Simulation summary

| Crystal | Case | Theory | Remark | Result |
|---|---|---|---|---|
| 2H-phase WS₂ (P63/mmc) with 2% Ta-for-W substitution (dopant concentration 3.7×10²⁰ cm⁻³) | bulk layered crystal, periodic array of neutral dopants, at the undoped r2SCAN+rVV10 lattice, site symmetry -6m2 | r²SCAN+rVV10 | not checked against measurements | mean nearest-neighbor distance of Ta 2.443 Å; displacement of Ta from the lattice site 0.00 Å; mean nearest-neighbor distance of the replaced atom in the undoped host 2.409 Å |
| R3m InGaZnO₄ with 25% of the Zn atoms replaced by Ta (3.1×10²¹ cm⁻³) | crystal with Ga and Zn in separate layers, periodic array of neutral dopants, at the undoped r2SCAN lattice, site symmetry m | r2SCAN meta-GGA | not checked against measurements; another form is close in energy, and other methods may prefer it | mean nearest-neighbor distance of Ta 2.017 Å; shortest nearest-neighbor distance of Ta 1.889 Å; longest nearest-neighbor distance of Ta 2.218 Å; displacement of Ta from the lattice site 0.20 Å; magnetic moment per dopant 1.18 μB; mean nearest-neighbor distance of the replaced atom in the undoped host 1.987 Å |
| P6₃mc phase of ZnO with 2.08% of its zinc atoms replaced by tantalum (8.8×10²⁰ cm⁻³) | ordered array of charge-neutral dopants, undoped r2SCAN cell parameters, dopant point group 3m | r2SCAN meta-GGA | not checked against measurements | mean nearest-neighbor distance of Ta 1.928 Å; shortest nearest-neighbor distance of Ta 1.887 Å; longest nearest-neighbor distance of Ta 2.018 Å; displacement of Ta from the lattice site 0.07 Å; mean nearest-neighbor distance of the replaced atom in the undoped host 1.973 Å; mean linear lattice strain if the cell were freed 0.474 % |
| R3m InGaZnO₄ with 25% of the In atoms replaced by Ta (3.1×10²¹ cm⁻³) | crystal with Ga and Zn in separate layers, periodic array of neutral dopants, at the undoped r2SCAN lattice, site symmetry 3m | r2SCAN meta-GGA | not checked against measurements | mean nearest-neighbor distance of Ta 2.072 Å; shortest nearest-neighbor distance of Ta 2.068 Å; longest nearest-neighbor distance of Ta 2.076 Å; displacement of Ta from the lattice site 0.05 Å; magnetic moment per dopant 1.04 μB; mean nearest-neighbor distance of the replaced atom in the undoped host 2.188 Å |